Simulation summary

When neutral potassium in an interstitial position in WAs2 [C2/m] (36 atoms/cell) is calculated with optPBE-vdW, the density of states N(E) averaged over approximately EF ± 0.4 eV is 0.426 states/eV per atom.
When neutral antisite sulfur on the nickel sublattice (site 1 of 2) in Ni2GaS3 [Cc] (36 atoms/cell) is calculated with DFT (PBEsol), the density of states N(E) averaged over approximately EF ± 0.4 eV is 0.670 states/eV per atom.
We ran HSE12 on Zr3Zn3N [Fd-3m] and found that its density of states N(E) averaged over approximately EF ± 0.4 eV is 0.485 states/eV per atom.
We ran DFT (r2SCAN) on a neutral phosphorus vacancy in YRh5SnP2 [P4/mmm] (36 atoms/cell) and found that its density of states N(E) averaged over approximately EF ± 0.4 eV is 0.505 states/eV per atom.
When a neutral germanium vacancy (site 2 of 3) in Si2CGe [Pmm2] (48 atoms/cell) is calculated with DFT (r2SCAN), the density of states N(E) averaged over approximately EF ± 0.4 eV is 0.109 states/eV per atom.
We ran hybrid DFT (HSE06) on Cu2GeTe3 [Cc] (remark: doubtful: the average over energy may be far from the value at the Fermi level itself, and can even change the other way) and found that its density of states N(E) averaged over approximately EF ± 0.4 eV is 0.061 states/eV per atom.
When In substituting for Au in Au [Fm-3m] (1 in 27) is calculated with DFT (PBEsol) (remark: doubtful), the density of states N(E) averaged over approximately EF ± 0.4 eV is 0.327 states/eV per atom.
When SrCuGa2Al [I-4m2] is calculated with HSEsol, the density of states N(E) averaged over approximately EF ± 0.4 eV is 0.299 states/eV per atom.
We ran DFT (r2SCAN) on Ge substituting for Ag in alpha′-Ag3In [Pm-3m] (1 in 24) and found that its density of states N(E) averaged over approximately EF ± 0.4 eV is 0.295 states/eV per atom.
We ran HSE03 on a neutral Cu vacancy (next to 5 Ag and 7 Cu) in Ag3Cu4 [P1] (35-atom cell) and found that its density of states N(E) averaged over approximately EF ± 0.4 eV is 0.241 states/eV per atom.
We ran DFT (r2SCAN) on a neutral Y vacancy in LaYAuSi3 [Fmmm] (24-atom cell) and found that its density of states N(E) averaged over approximately EF ± 0.4 eV is 0.356 states/eV per atom.
We ran hybrid DFT (HSE06) on a phosphorus atom occupying a selenium lattice site in La5CSe4 [I4] (substituted fraction x = 1/12) and found that its density of states N(E) averaged over approximately EF ± 0.4 eV is 0.350 states/eV per atom.
When neutral nitrogen in an interstitial position in Ca5Y3S8 [R-3m] (32 atoms/cell) is calculated with hybrid DFT (HSE06), the density of states N(E) averaged over approximately EF ± 0.4 eV is 0.164 states/eV per atom.
When Ag2Au6Al [Immm] is calculated with DFT (PBEsol), the density of states N(E) averaged over approximately EF ± 0.4 eV is 0.310 states/eV per atom and the maximum phonon frequency at Γ (simulation cell) is 190.9 cm^-1.
When Pt6AlIn [Fm-3m] is calculated with DFT-LDA, the density of states N(E) averaged over approximately EF ± 0.4 eV is 0.641 states/eV per atom.
We ran r2SCAN+SOC on a phosphorus atom occupying a selenium lattice site in Pd8Zn2Se [P4/mmm] (substituted fraction x = 1/4) and found that its density of states N(E) averaged over approximately EF ± 0.4 eV is 0.626 states/eV per atom.
We ran DFT (r2SCAN) on Zr4Ir4Fe3Co [P2/m] and found that its density of states N(E) averaged over approximately EF ± 0.4 eV is 0.768 states/eV per atom, its spin polarization ratio near the Fermi energy is -21.91 %, its maximum local spin moment is 2.817 Bohr magnetons and its ΔE_mix vs. Imma ZrIrCo and Imma ZrIrFe is -19.76 meV atom⁻¹.
When Ni2AgAl3 [P4/mmm] is calculated with DFT (r2SCAN), the density of states N(E) averaged over approximately EF ± 0.4 eV is 0.324 states/eV per atom.
We ran rev-vdW-DF2 on a neutral tellurium vacancy in SnPtS3Te [P3m1] (24 atoms/cell) and found that its density of states N(E) averaged over approximately EF ± 0.4 eV is 0.325 states/eV per atom.
We ran HISS on Zr5Ge3N [P63/mcm] and found that its density of states N(E) averaged over approximately EF ± 0.4 eV is 0.332 states/eV per atom, its G_VRH is 114.2 GPa, its aggregate Young's modulus Y (VRH) is 278.0 GPa, its c11 is 340.8 GPa, its c12 is 97.27 GPa and its c13 is 74.01 GPa.
We ran vdW-DF-C09 on a strontium atom occupying a barium lattice site in Ba3Mg4Zn4 [I-42m] (substituted fraction x = 1/9) and found that its density of states N(E) averaged over approximately EF ± 0.4 eV is 0.780 states/eV per atom.
We ran LAK on L12 Ni3Ge and found that its density of states N(E) averaged over approximately EF ± 0.4 eV is 0.657 states/eV per atom.
When CaCuO2 [P4/mmm] is calculated with SOGGA11, the density of states N(E) averaged over approximately EF ± 0.4 eV is 0.193 states/eV per atom.
When AgZn7Ga4 [P-3m1] is calculated with DFT (r2SCAN), the density of states N(E) averaged over approximately EF ± 0.4 eV is 0.291 states/eV per atom.